First-principles data

Calculations on ordered Al0.5In0.5P0.25As0.5Sb0.25 (Cmmm, orthorhombic) with DFT (r2SCAN) yield a formation energy of -0.08 eV/atom.

With DFT (r2SCAN), we obtain for PbSnSSe(11-20) (R3m, rhombohedral) (film thickness 4.3 Å) an electron affinity of 3.27 eV.

Calculations on HfMoN2 (P-6m2, hexagonal) with DFT-PBEsol (remark: without LO-TO splitting) yield a highest zone-center phonon of 542 cm-1.

Calculations on Pb2Si3C5(100) (C2, monoclinic) (film thickness 11.2 Å) with DFT-PBE yield a surface energy of 1.28 J/m2.

With DFT-PBE, we obtain for P substituting for Ge in Sn2CGe (R3m) (25% P) a lattice constant a of 3.977 Å, a lattice constant c of 19.91 Å, a mean distance from the doped site to its 4 nearest neighbours of 2.600 Å and a change in volume per atom of -0.558 %.

Calculations on MnFeTe2(10-10) (P-3m1, trigonal) (film thickness 7.2 Å) with DFT (LDA) yield a magnetic moment of 1.33 μB/atom.

Calculations on a sulfur-on-chlorine substitution (S_Cl) in rock-salt AgCl (Fm-3m, cubic) (substituted fraction x = 1/16) with DFT-PBE yield a lattice constant a of 5.624 Å, a mean distance from the doped site to its 6 nearest neighbours of 2.548 Å and a change in volume per atom of 0.957 %.

Calculations on Ga4ScAl3P8 (Fmm2, orthorhombic) with SCAN (remark: doubtful: it includes the strain energy of another functional's geometry) yield a formation energy of -0.63 eV/atom.

With DFT-PBEsol, we obtain for TiCoGe (P-62m, hexagonal) a density of states within about 0.4 eV of the Fermi level of 0.784 states/eV per atom, a spin polarisation near the Fermi level of 2.57 % and a largest spin moment on one atom of 0.130 μB.

With LDA (VWN), we obtain for Te (P4/mmm, tetragonal) a density of states within about 0.4 eV of the Fermi level of 0.575 states/eV per atom.

With PET-MAD-S 1.6 (machine-learned potential), we obtain for Pd2Pt4Ge3(010) (Amm2, orthorhombic) (film thickness 5.8 Å) a surface energy of 1.39 J/m2.

Calculations on a two-dimensional crystal of ScSbSe2Te (R3m, rhombohedral) (1 monolayer) with hybrid DFT (HSE06) yield a calculated smallest direct gap of 1.019 eV.